First-principles data

| Compound | Space group | Case | Theory | Remark | Result |
|---|---|---|---|---|---|
| 4H-SiC | - | W incorporated on the Si sublattice, 4H structure, defect on Si_k with net charge +1 and 1 unpaired electron, carrier scattering not included, mean over crystal directions | r²SCAN + T-matrix and Boltzmann transport | this method missed its lab check on dopants that give free carriers; the defect's scattering is probably a little low; leaves out scattering by the defect's spin or reorientation; rough, as its electronic state depends on the k-points | lattice thermal conductivity at 300 K (1e17 defects/cm³) 422 W/(m K); lattice thermal conductivity at 300 K (1e18 defects/cm³) 383 W/(m K); lattice thermal conductivity at 300 K (1e19 defects/cm³) 272 W/(m K); lattice thermal conductivity at 300 K (1e20 defects/cm³) 120 W/(m K) |
| HfZrO4 | Pc | Ta on Hf's site next to interstitial H, polar orthorhombic phase, Hf and Zr in alternate (001) planes, charge -1, spin 1/2, about C1 symmetry, nucleus: O with 2 Zr at 2.05 to 2.16 Å, 1 Hf at 2.06 Å and 1 Ta at 2.75 Å, 2.75 Å from the atom with the most spin | r²SCAN on HSE06 geometries | - | quadrupole coupling eQVzz/h of ¹⁷O -1.18 MHz; net spin on the atom (in its Voronoi cell) 0.011 electrons |
| Si₄₀O₇₀ model of amorphous SiOₓ with x = 1.75 | - | reaction Si-Si + HBr → Si-Br + H-Si of one molecule with one Si-Si bond, one 2.3-Å bond chosen because its product lies low, the Si under attack bonded to 3 O and 1 Si, the departing Si to 3 O and 1 Si at 110°, 110° and 111° to that bond | PBE0-D3(BJ) on r²SCAN+rVV10 geometries | the glass is a bond-switching model | calculated gap of the cell at Γ (before the molecule comes) 6.37 eV; calculated gap of the cell at Γ (with the molecule beside it, before it reacts) 6.38 eV; calculated gap of the cell at Γ (at the transition state) 5.61 eV; calculated gap of the cell at Γ (in the product) 6.35 eV |
| gas-phase abstraction from Si(CH₃)₄ by CH₃ to form Si(CH₂)(CH₃)₃ and CH₄ | - | - | PBE0-D3(BJ)//ωB97X-D3(BJ) | - | reaction enthalpy at 298 K -14.7 kJ/mol |
| ZrO₂(001) (monoclinic, clean surface) | - | C atom (in C2H5S; bonded to 2 H, C and S) of reacted EtSH (split into C2H5S (on Zr) and H (on O)), adsorbate coverage of 0.93 per nm² | PBEsol ΔSCF on r²SCAN+rVV10 geometries | not checked against measurements; the surface is metastable, as it has a lower form; other products may be lower | core-level C 1s binding-energy shift (relative to C bonded to 2 H, C and S in gaseous EtSH) -1.27 eV |
| SiO₂ (amorphous, Si:OH = 6:1, model formula Si₃₆O₇₅H₆) | - | one NO molecule, most stable location in one simulation box, center-to-nearest-atom distance in undisturbed glass: 3.19 Å, shortest contact: N···O 2.99 Å | r²SCAN on r²SCAN+rVV10 geometries | not checked against measurements; the glass is a bond-switching model; the search can miss sites where the gas takes an electron or reacts | solution energy (from the free gas, negative if bound) -0.14 eV |
| H-passivated diamond(111) surface, with every outermost C atom capped by one H | - | ordered monolayer of the alkyne C12H5F17 (C-H* + R-C≡CH → C-CH=CHR*, R = 1H,1H,2H,2H-perfluorodecyl), packing density 2.61 molecules/nm², 1 per supercell | rev-vdW-DF2 | not checked against measurements | reaction energy per molecule (from the uncoated surface and the gas, negative if favourable) -1.78 eV; reaction energy per area (from the uncoated surface and the gas, negative if favourable) -4.6 eV/nm² |
| tetragonal HfO₂:Y,W (P42/nmc, 6.25% Y and 3.12% W relative to all cations) | - | relaxed lattice parameters and positions (zero stress), one Hf₂₉Y₂WO₆₄ SQS, no configurational averaging | r²SCAN+rVV10 | the tetragonal cell is distorted, and is tetragonal only on average | effective coordination number of Y 7.8; mean bond length of Y 2.309 Å; effective coordination number of Hf 6.6; mean bond length of Hf 2.134 Å; effective coordination number of W 4.3; mean bond length of W 1.833 Å |
| Ga adatom on single-layer 1T-PtSe₂ | - | - | transition-state theory on r²SCAN+rVV10 | this method missed its lab check on barriers; may depend on the cell and k-mesh | rate per path of hopping in the easiest direction (25 °C) 2.8e+08 s⁻¹; rate per path of hopping in the easiest direction (100 °C) 1.7e+09 s⁻¹; rate per path of hopping in the easiest direction (250 °C) 1.4e+10 s⁻¹; rate per path of hopping in the easiest direction (400 °C) 4.4e+10 s⁻¹ |
| reaction Al(C2H5)2(Cp)* → Al(C2H5)(Cp)* + C2H5* on Al-terminated Ni2Al3(10-11) | - | - | harmonic transition-state theory on optB88-vdW//rev-vdW-DF2 | the same calculation in rev-vdW-DF2 missed its lab check on barriers; no saddle was found on the path | log10 of the reaction probability per collision from the gas (300 °C) 0.0 |
| HfC | Fm3̄m | vacancy-mediated Ru diffusion, Hf-site substitutional–vacancy pair, vacancy also on the Hf site | PBEsol on r²SCAN geometries | not checked against measurements; a lower path may be missing; activation energies built on it missed their lab check | migration barrier (in all three dimensions) 4.38 eV; top of the highest hop in which the guest moves (above the lowest guest-vacancy pair) 3.64 eV |
| zinc-blende InP | F4̄3m | Os incorporated on the In sublattice, ground-state configuration in each charge state | DFT-HSE06 | - | transition level above valence band (+1/0) 1.04 eV; pressure coefficient of the transition level's height above the valence band (+1/0) -10 meV/GPa; pressure coefficient of the transition level's depth below the conduction band (+1/0) 99 meV/GPa |
| gas-phase conversion of RhF₆ to Rh(OOH)F₅ via protonolysis by H₂O₂ with release of HF | - | - | PBE0-D3(BJ)//ωB97X-D3(BJ) | the same calculation in ωB97M-V missed its lab check on activation energies; part of the path wasn't followed, so the barrier may be higher | activation enthalpy at 298 K (from separated reactants, doublet path) 21.0 kJ/mol |
| elementary step CH₃C(C)(CH₂)NH₂* + * → CH₃C(CH₂)NH₂* + C* on Pt(111) | - | - | rev-vdW-DF2 | this method missed its lab check | activation barrier from the adsorbed reactant 0.63 eV |
| rhombohedral LaAlO₃ | - | Li incorporated on the La sublattice | DFT-HSE06 | - | distance from the Li atom to its nearest neighbour, O (charge 0) 2.10 Å; displacement of the Li atom from the lattice site (charge 0) 0.55 Å; distance from the Li atom to its nearest neighbour, O (charge -2) 2.14 Å; displacement of the Li atom from the lattice site (charge -2) 0.59 Å |
| RhCl(CO)₂* on Si-terminated RhSi(011) (MnP prototype, b < a < c) at a preadsorbed Rh coverage of 20.2 nm⁻² | - | surface cell area 1.58 nm² | RPBE//rev-vdW-DF2 | the same calculation in rev-vdW-DF2 missed its lab check on clean surfaces; the surface itself rearranges; an adsorbed state may be short-lived; it may split as it lands | adsorption energy (negative if bound) -3.17 eV |
| unmodified iridium (111) | - | ordered monolayer of the sulfonic acid C12H26O3S (R-SO3H → RSO3* + ½ H2, R = dodecyl), packing density 4.49 molecules/nm², 2 per supercell | optB88-vdW on rev-vdW-DF2 geometries | not checked against measurements; noisy by about 0.05 eV | work function of the uncoated surface 5.77 eV |
| bare TiN(100) | - | C atom (bonded to 2 H and 2 F) of intact adsorbed CH2F2, coverage 0.86 per nm² | r²SCAN on r²SCAN+rVV10 geometries | the hole is probably overscreened in this small cell | Bader charge of C (with the core hole, counting its charge) -0.02 e; adsorbate's gain of Bader electrons with the core hole (which overstates the charge transfer) 0.79 |
| hexagonal BN | - | O incorporated on the N sublattice adjacent to interstitial H, at the measured lattice, charge +1, spin 1/2, about Cs symmetry, nucleus: B with 3 N at 1.44 to 1.46 Å, 2.98 Å from the atom with the most spin, mean of 2 alike | DD-PBE0 on HSE06 geometries | - | isotropic ¹¹B hyperfine coupling a -4.75 MHz; axial ¹¹B hyperfine coupling b (A∥ = a + 2b) 0.89 MHz; quadrupole coupling eQVzz/h of ¹¹B 3.66 MHz; net spin on the atom (in its Voronoi cell) 0.003 electrons |
| reaction Sc(Me-amd)Cp2* → ScCp2* + Me-amd* on Al/Sc-terminated Al3Sc(111) precovered with 2.5 CH3CH(CH2)CH3 per nm² | - | 2.03 nm² cell, Me-amd: N,N'-dimethylacetamidinate | rev-vdW-DF2 | this method missed its lab check on clean surfaces' barriers; the barrier may be far too high, as the path may not begin at the reactant's lowest pose; the clean surface's value is doubtful; it binds differently on the clean surface | energy of the transition state less that on the clean surface, both relative to the gas 2.05 eV |
| gaseous WCl5(NMe3)⁻ | - | triplet, anion of: pentachloro(trimethylamine)tungsten | PBE0-D3(BJ)//ωB97X-D3(BJ) | the singlet is spin-contaminated, so the true gap is probably about twice this | electronic energy of the singlet relative to the triplet 0.35 eV |
| an O vacancy with added N near the interface of amorphous HfO2 on amorphous InGa3Zn2O8 | - | 1.4 Å into the amorphous InGa3Zn2O8 from interface 1 | DFT-HSE06 | one site in one model; the defect moves or rebonds away from this site | net spin moment (charge state +3) 2 μB; length of the N atom's shortest bond, to O (charge state +3) 1.220 Å; intrinsic atomic orbital (IAO) charge of the N atom (charge state +3) -0.47 e; largest Hirshfeld spin of one atom, on N (charge state +3) 0.85 μB |
| amorphous 4:1:1 indium-gallium-zinc oxide | - | In atom (with a share of the trapped electrons; neighbours O at 2.10, 2.16, 2.21 and 2.27 Å; nearest metal Ga at 2.73 Å; 1.8 Å from the defect) at an O vacancy (charge 0; the missing O was bonded to 2 In and 1 Ga; nearest metals Ga at 1.6 Å, In at 1.8 Å, In at 2.5 Å, In at 3.3 Å and In at 3.5 Å) | LAK on r²SCAN geometries | such values missed their lab check, which had only other elements; a learned potential made the glass | quadrupole coupling C_Q of ¹¹⁵In 160 MHz; field-gradient asymmetry η 0.82 |
| the aqueous cleavage of the Si-O bond of Si-OH at a corner of the cage Si4O6, whose other corners bear H (a cluster model of SiO2) by water (helped by H3PO4) | - | 3 further explicit waters, etchant at 1 mol/L, associative path | ωB97M-V/C-PCM//B3LYP-D4 | this method missed its lab check | Gibbs energy of the reactant complex relative to the separated reactants (25 °C) 15.1 kJ/mol; Gibbs energy of the first transition state relative to the separated reactants (Si-O forms, 25 °C) 45.8 kJ/mol; Gibbs energy of the first intermediate relative to the separated reactants (adduct, 25 °C) 37.8 kJ/mol; Gibbs energy of the third intermediate relative to the separated reactants (adduct, 25 °C) 40.3 kJ/mol; Gibbs energy of the fourth transition state relative to the separated reactants (Si-O breaks, 25 °C) 46.6 kJ/mol; Gibbs energy of the product complex relative to the separated reactants (25 °C) 17.6 kJ/mol |